Computed values

- wurtzite zinc oxide (space group No. 186), Re atom occupying a Zn lattice site, charge +2, spin 3/2, about Cs symmetry, nucleus: O with 1 Re at 1.98 Å and 3 Zn at 1.99 to 2.09 Å, 1.98 Å from the atom with the most spin, mean of 2 alike: HSE06 isotropic hyperfine interaction with the oxygen-17 nucleus -14.2 MHz, ¹⁷O anisotropic hfi parameter (A∥ − a)/2 4.73 MHz, nuclear quadrupole coupling constant of ¹⁷O -3.24 MHz, asymmetry parameter of the electric-field-gradient (EFG) tensor 0.53, net spin within the atom's Voronoi cell 0.145 electrons, integrated s spin density inside the atomic PAW sphere 0.005 electrons
- amorphous SiO2 with 4.1 OH per nm², band of the Si-O stretch of OH bonded to Si (mixed with the motion of the slab's own bonds; 4 modes per cell) at the reacting site after the step O-H* + SiMe3(NEt2) → O-SiMe2(NEt2)* + CH4, 1.5 nm² cell: rev-vdW-DF2 (remark: one small patch, and a learned potential made the glass; the product may have lower forms) d_avg of the bonds involved in the stretching mode 1.628 Å